Computed values

crystal & symmetry & case & functional & remark & Bader charge of Br [e] & Bader volume of Br [Å³] \\
\hline
CoAl & Pm-3m & interstitial Br, most stable site, Br next to 4 Co and 2 Al & r2SCAN meta-GGA & run without spin, though r2SCAN would give the crystal moments & -1.09 & 16.1 \\